| crystal | case | functional | remark | reaction energy of ligand uptake [eV] |
|---|---|---|---|---|
| glassy HfF4 | reaction HfBr* + F* + HBr(g) → HfBr2* + HF(g) at a top Hf atom (originally bonded to 6 F), in-plane supercell area: 1.39 nm2 | HSE06-D3(BJ)//r²SCAN+rVV10 | not checked against measurements; one site of one small amorphous model | 0.13 |
| surface-chlorinated monoclinic HfO2(-111) (Cl coverage: 9.2 atoms/nm²) | reaction Hf* + CO(g) → Hf(CO)* at a top Hf atom (originally bonded to 4 O and 3 Cl), in-plane supercell area: 1.31 nm2 | RPBE//r²SCAN+rVV10 | not checked against measurements; includes the strain of a crowded layer; may include a rearrangement of the surface | -2.40 |
| (10-14) MgCl2 surface | reaction Mg* + TMEDA(g) → Mg(TMEDA)* (TMEDA = tetramethylethylenediamine) at a top Mg atom (originally bonded to 5 Cl), in-plane supercell area: 1.56 nm2 | HSE06-D3(BJ)//r²SCAN+rVV10 | not checked against measurements | -1.62 |
| F-covered amorphous Al2O3 (7.2 F atoms/nm²) | reaction Al* + F* + CH3OH(g) → Al(OCH3)* + HF(g) at a top Al atom (originally bonded to 2 O and 2 F), in-plane supercell area: 1.11 nm2 | HSE06-D3(BJ)//r²SCAN+rVV10 | not checked against measurements; one patch of a glass that a learned potential made; the surface is metastable, as it has a lower form | 0.02 |
| α-AlF3(01-12), 5c site | reaction Al(acac)2* + F* + Hacac(g) → Al(acac)3* + HF(g) at a top Al atom (originally bonded to 5 F), in-plane supercell area: 1.92 nm2 | RPBE//r²SCAN+rVV10 | not checked against measurements; a state may be metastable | 1.59 |
| bare bixbyite In2O3(111) surface | reaction InCl3* + en(g) → InCl3(en)* (en = ethylenediamine) at a top In atom (originally bonded to 5 O), in-plane supercell area: 1.78 nm2 | ωB97M-V//r²SCAN+rVV10 | not checked against measurements; a state may be metastable; the last uptake includes an O atom's return to its site | -2.21 |
| LaF3(0001) | reaction La(hfac)2* + F* + Hhfac(g) → La(hfac)3* + HF(g) at a top La atom (originally bonded to 9 F), 1.33 nm² cell | ωB97M-V//r²SCAN+rVV10 | not checked against measurements; a state may be metastable; crowded by its periodic images | 0.35 |
| HfF4(100) plus one HfF4 unit | reaction Hf(CH3)* + F* + CH4(g) → Hf(CH3)2* + HF(g) at the added Hf atom (originally bonded to 6 F), in-plane supercell area: 1.52 nm2 | HSE06-D3(BJ)//r²SCAN+rVV10 | not checked against measurements | 2.46 |
| (001) SnF4 surface | reaction Sn* + F* + SiH4(g) → SnH* + SiH3F(g) at a top Sn atom (originally bonded to 6 F), in-plane supercell area: 1.65 nm2 | ωB97M-V//r²SCAN+rVV10 | not checked against measurements; a state may be metastable | -1.08 |
| ScF3(100) at its sixfold site | reaction Sc* + F* + Al(CH3)3(g) → Sc(CH3)* + AlF(CH3)2(g) at a top Sc atom (originally bonded to 6 F), 1.62 nm² cell | HSE06-D3(BJ)//r²SCAN+rVV10 | not checked against measurements | 0.51 |
| (010) YF3 surface | reaction Y* + F* + Ga(NMe2)3(g) → Y(NMe2)* + GaF(NMe2)2(g) at a top Y atom (originally bonded to 8 F), in-plane supercell area: 1.66 nm2 | rev-vdW-DF2//r²SCAN+rVV10 | not checked against measurements | 0.73 |
| (10-14) MnCl2 surface | reaction Mn(hfac)* + Cl* + Hhfac(g) → Mn(hfac)2* + HCl(g) at a top Mn atom (originally bonded to 5 Cl), in-plane supercell area: 1.58 nm2 | HSE06-D3(BJ)//r²SCAN+rVV10 | not checked against measurements | 0.17 |
| (10-14) CoCl2 surface | reaction Co* + DME(g) → Co(DME)* (DME = 1,2-dimethoxyethane) at a top Co atom (originally bonded to 5 Cl), in-plane supercell area: 1.49 nm2 | HSE06-D3(BJ)//r²SCAN+rVV10 | not checked against measurements | -0.95 |
| Ir(111) with a single adatom | reaction Ir(hfac)2* + Hhfac(g) → Ir(hfac)3* + 0.5 H2(g) at the added Ir atom (originally bonded to 3 Ir), in-plane supercell area: 1.59 nm2 | rev-vdW-DF2//r²SCAN+rVV10 | not checked against measurements | -0.36 |
| alpha-cristobalite SiO2 (101) surface bearing 4.9 F per square nanometre | reaction Si* + F* + SiH4(g) → SiH* + SiH3F(g) at a top Si atom (originally bonded to 3 O and 1 F), in-plane supercell area: 1.63 nm2 | r²SCAN+rVV10 | not checked against measurements | 0.30 |
| GaF3(01-12) at its fivefold site | reaction Ga(acac)2* + F* + Sn(acac)2(g) → Ga(acac)3* + SnF(acac)(g) at a top Ga atom (originally bonded to 5 F), 2.01 nm² cell | RPBE//r²SCAN+rVV10 | not checked against measurements; a state may be metastable | 1.01 |